Simulation summary

formula  case  method  remark  quadrupole coupling C_Q of ⁶⁷Zn [MHz]  field-gradient asymmetry η
amorphous InGaZnO₄  Zn atom (bonded to 4 O; 3.88 Å from the defect) at interstitial H (charge +1; as a hydroxyl; nearest metals Zn at 2.3 Å, Zn at 2.3 Å, Zn at 2.6 Å, Zn at 2.6 Å and In at 2.8 Å)  r2SCAN  such values missed their lab check; a learned potential made the glass  19.8  0.79